{"compound": "4H-SiC", "system": "V_Si-Cl_C, 4H polytype, charge +2, spin 3/2, on the hexagonal site of Si and the quasi-cubic site of C, about Cs symmetry, nucleus: Si with 4 C at 1.85 to 1.89 Å, 1.85 Å from the atom with the most spin, mean of 2 alike", "method": "r2SCAN on HSE06 geometries", "remark": "a state with opposed spins is lower; the ground state is unsure", "spin density integrated over the atom's Voronoi cell [electrons]": 0.006}
{"compound": "diamond cubic Si", "space_group": "Fd-3m", "system": "Au on Si's site next to interstitial H, charge 0, spin 1, about Cs symmetry, nucleus: Si with 3 Si at 2.33 to 2.35 Å and 1 Au at 2.48 Å, 2.48 Å from the atom with the most spin, mean of 2 alike", "method": "HSE06", "remark": "the ground state is unsure", "spin density integrated over the atom's Voronoi cell [electrons]": 0.284, "net s-electron spin within the atom's projector augmented-wave sphere [electrons]": 0.016, "PAW-sphere p spin population of the atom [electrons]": 0.108, "N_d↑ − N_d↓ in the atom's PAW sphere [electrons]": 0.003}